Simulation summary

We ran DFT-PBEsol on AlGaInSb3 (P3m1) and found that its shear modulus (VRH average) is 25.14 GPa, its Young's modulus (Voigt–Reuss–Hill average) is 64.27 GPa, its elastic stiffness c11 is 85.47 GPa, its elastic stiffness c12 is 32.34 GPa and its elastic stiffness c13 is 26.74 GPa.
We ran HSEsol on the (100) CuSbTe surface (Pnma) (12.8 Å film) and found that its ionization potential is 4.62 eV.
We ran DFT-HSE06 on As_P (site 2 of 3) in Ni3P4RuY2 (P-4m2) (1 in 16) and found that its average DOS within approximately ±0.4 eV of the Fermi level is 0.295 states/eV per atom.
We ran DFT-PBEsol on AlB3P4 (R3m) and found that its average DOS within approximately ±0.4 eV of the Fermi level is 0.131 states/eV per atom.
We ran DFT-r2SCAN on Bi4CsPt2Rb3 (Amm2) and found that its calculated energy band gap is 0.54 eV.
When GeSSnTe3 (P1) is calculated with PET-MAD-S 1.6+D3(BJ) (machine-learned potential), the formation energy from the elements is -0.18 eV/atom.
When BiCrF6 (R-3) is calculated with r2SCAN+rVV10, the maximum spin magnetic moment on a single atom is 2.543 μB.
When AuGaN2Zr4 (P-6m2) is calculated with OFR2, the average DOS within approximately ±0.2 eV of the Fermi level is 0.467 states/eV per atom.
When a neutral Ti-on-Al antisite in TiAl3 (P63/mmc) (48-atom cell) is calculated with DFT-r2SCAN, the average DOS within approximately ±0.4 eV of the Fermi level is 0.526 states/eV per atom.
We ran DFT-PBEsol on Mn (P6/mmm) and found that its average DOS within approximately ±0.4 eV of the Fermi level is 1.169 states/eV per atom.
When V_Cd^{0} (site 2 of 4) in Cd7PbS8 (Amm2) (32-atom cell, from the pure elements) is calculated with PET-OMat-S (machine-learned potential), the energy of formation is 2.73 eV.
When the (010) Pb3S2Se surface (P21/m) (6.0 Å film) is calculated with DFT-HSE06, the calculated min. direct gap is 2.145 eV.
We ran HSE12s on CrISe (P21/m) (remark: doubtful) and found that its m_e* is 0.54 m0.
When Al_Zn^{0} (12-fold site) in AlAu2Zn2 (P2/c) (30-atom cell, from the pure elements) is calculated with DFT-r2SCAN, the energy of formation is -0.40 eV.
We ran DFT-PBEsol on W_In in chalcopyrite copper indium ditelluride (25% W) (remark: doubtful: the moment doesn't fit the electron count, so bands are partly filled on this k-mesh) and found that its total magnetization of the cell is 0.875 μB and its maximum spin magnetic moment on a single atom is 0.570 μB.
We ran DFT-r2SCAN on the (10-11) GaGeSb surface (R-3m) (14.5 Å film) and found that its surface formation energy is 0.68 J/m2.
When Zn_Al (site 1 of 2) in AlCu5 (P3m1) (25% Zn) is calculated with DFT-HSE06, the average DOS within approximately ±0.4 eV of the Fermi level is 0.219 states/eV per atom.
When Ge6Ta2W (C222) is calculated with SCAN+rVV10 (remark: doubtful: it includes the strain energy of another functional's geometry), the formation energy from the elements is -0.13 eV/atom.
We ran DFT-r2SCAN on a freestanding sheet of HfNbS2Te2 (P2/m) (2 layers) and found that its average DOS within approximately ±0.2 eV of the Fermi level is 0.547 states/eV per atom.
When Ca2Mn2NP2 (C2/m) is calculated with DFT-r2SCAN, the Debye temperature derived from elastic moduli is 502.8 K.
We ran DFT-PBEsol on Heusler Co2GaTa (remark: doubtful: the smearing may have much effect on the result) and found that its maximum spin magnetic moment on a single atom is 0.980 μB.
When Co4Pt5Cu (P4/mmm) is calculated with r2SCAN+rVV10, the total magnetic moment per atom is 1.00 μB/atom.
We ran DFT-r2SCAN on Br4Fr5I (Immm) and found that its m_e* is 0.34 m0.
We ran r2SCAN+rVV10 on the (100) La2N3OTa surface (Immm) (5.9 Å film) and found that its calculated min. direct gap is 0.944 eV.